{"compound": "a-In–Ga–Zn–O with cation ratio In:Ga:Zn = 3:2:1", "system": "O atom (neighbours Ga at 1.93 Å (which has 4 O), Zn at 1.97 Å (4 O), Ga at 2.00 Å (4 O), In at 2.21 Å (5 O); 2.47 Å from the defect) at an O vacancy (charge +2; the missing O was bonded to 2 In, 1 Ga and 1 Zn; nearest metals Ga at 2.0 Å, In at 2.1 Å, Zn at 2.2 Å, In at 2.2 Å and In at 3.4 Å)", "method": "HSE06 on r2SCAN geometries", "remark": "such values missed their lab check; a learned potential made the glass", "C_Q (e²qQ/h) of ¹⁷O [MHz]": 1.92, "electric-field-gradient (EFG) asymmetry η": 0.69}
{"compound": "amorphous SiO2 capped with amorphous HfO2", "system": "O atom (bonded to 1 H at 0.97 Å and 3 Hf at 2.18 to 2.33 Å; bonded to the added H; 3.2 Å into the amorphous HfO2 from the interface) at interstitial H (charge +1; 4.0 Å into the amorphous HfO2 from the interface) in a stack", "method": "HSE06 ΔSCF", "remark": "atoms' shifts narrowly missed their lab check; one small model of the interface; includes a wider rearrangement of the stack", "O 1s binding energy shift with respect to the same atom without the defect [eV]": 2.34}
{"compound": "zinc-blende gallium phosphide", "system": "Li_Ga center, charge -1, spin 1/2, about C3v symmetry, nucleus: P with 3 Ga at 2.34 Å and 1 Li at 2.54 Å, with the most spin", "method": "hybrid DFT (HSE06)", "remark": "the isotropic part lacks core polarization", "³¹P isotropic hyperfine interaction a_iso [MHz]": 142, "³¹P anisotropic hyperfine coupling constant b (A∥ = a + 2b) [MHz]": 166}
{"compound": "a-In–Ga–Zn–O with cation ratio In:Ga:Zn = 3:1:2", "system": "O atom (bonded to 2 In and 1 Ga; 2.51 Å from the defect) at an O vacancy holding two H (charge 0; as two H on metals; the missing O was bonded to 4 In; nearest metals In at 2.1 Å, In at 2.2 Å, In at 2.5 Å, In at 2.5 Å and Ga at 3.6 Å)", "method": "DFT (r2SCAN)", "remark": "such values missed their lab check; a learned potential made the glass", "C_Q (e²qQ/h) of ¹⁷O [MHz]": 5.08, "electric-field-gradient (EFG) asymmetry η": 0.18}
{"compound": "gallium antimonide", "space_group": "#216", "system": "Ga primary knock-on atom (PKA), [-1 0.15 0.55] recoil in a 144-atom cell at 0 K, 4-fold Sb coordination, launched 46° from the vector to a bonded neighbour, initial line of flight passing 1.2 Å from the Sb atom 4.9 Å ahead", "method": "r2SCAN molecular dynamics", "remark": "not checked against measurements; the atoms were still rearranging at a trajectory's end; from the kinematics of one head-on collision with a free atom", "minimum xenon ion kinetic energy to reach the recoil threshold for any stable defect [eV]": 26.2, "E_min of electrons to transfer E_d (any surviving defect) [keV]": 504}
{"compound": "4H-silicon carbide", "system": "Zn_Si center, 4H, hex. Si site, net charge -1, 1 unpaired spin, excl. free-carrier scattering, orientation avg.", "method": "PBEsol (partly with r2SCAN force constants) + T-matrix and Boltzmann transport", "remark": "the same calculation in r2SCAN missed its lab check on dopants that give free carriers; the defect's scattering is probably a little low; leaves out scattering by the defect's spin or reorientation; rough, as its electronic state depends on the k-points; sensitive to a small gap between the defect's levels", "number density of defects degrading the 300 K lattice thermal conductivity by 10% [cm⁻³]": 1.9e+18, "number density of defects degrading the 300 K lattice thermal conductivity by 50% [cm⁻³]": 4.9e+19}
{"compound": "GaAlSb2", "space_group": "#115", "system": "Ag_Ga center, alloy with an ordered atomic arrangement", "method": "r2SCAN+rVV10 with HSE06 band edges", "upper limit of the stable charge-state range [e]": 0.00, "lowest stable defect charge state [e]": -2}
{"compound": "β-gallium oxide", "space_group": "#12", "system": "Li_Ga center, charge +1, spin 3/2, on the Ga site with 4 O at a mean 1.84 Å, about Cs symmetry, nucleus: O with 2 Ga at 1.89 to 2.01 Å and 1 Li at 1.92 Å, 2.98 Å from the atom with the most spin, mean of 2 alike", "method": "hybrid DFT (HSE06)", "remark": "the ground state is unsure", "smallest-magnitude principal value of the ¹⁷O hyperfine tensor [MHz]": 21.1, "oxygen-17 hyperfine interaction tensor eigenvalue with the middle absolute value [MHz]": 21.4, "oxygen-17 hyperfine interaction tensor eigenvalue farthest from zero [MHz]": -103, "core-polarization contribution to the ¹⁷O isotropic hyperfine coupling constant [MHz]": 35.6}
{"compound": "dissociation of adsorbed AlClI2 into AlI2* and Cl* on the Al/Co-terminated (110) surface of CoAl at a Cl precoverage of 6.6 nm⁻²", "system": "supercell area of 0.91 nm²", "method": "RPBE//rev-vdW-DF2", "remark": "the program warned about an electronic state; the layer rearranges into a higher form than its reference, and a lower one may exist; no saddle was found on the path", "change in peak energy of the proposed reaction pathway from the clean surface, both referenced to the gas phase [eV]": 2.44}
{"compound": "hydrogen–oxygen-vacancy complex in the vicinity of the Si(001)–HfO2 interface", "system": "located 1.1 Å into the amorphous HfO2 film from interface 1, the upper (001) silicon surface", "method": "hybrid DFT (HSE06)", "remark": "one site in one model; includes a wider rearrangement of the stack; its depth differs with its charge; not checked against measurements", "binding energy relative to an isolated H atom with the Fermi level at the Si conduction band minimum (positive = bound) [eV]": 2.08}
{"compound": "6L WS2 with layer sequence AbA–BcB–CaC–BcB–CaC–BcB (bottom to top)", "system": "stacking listed bottom to top, anions in uppercase", "method": "r2SCAN+rVV10", "remark": "not checked against measurements", "proportion of the conduction-band-edge state localised in layer 5 from the bottom [%]": 12, "proportion of the conduction-band-edge state localised in layer 6 from the bottom [%]": 5}
{"compound": "amorphous Ga-Zn mixed oxide with a molar Ga-to-Zn ratio of 1:1", "system": "Zn atom (bonded to 4 O; 2.93 Å from the defect) at interstitial H (charge -1; as a hydroxyl; nearest metals Zn at 2.5 Å, Ga at 2.6 Å, Ga at 2.6 Å, Zn at 2.7 Å and Zn at 2.9 Å)", "method": "LAK on r2SCAN geometries", "remark": "such values missed their lab check; a learned potential made the glass; metals trap two of the electrons", "nuclear quadrupole coupling constant C_Q of ⁶⁷Zn [MHz]": -20.3}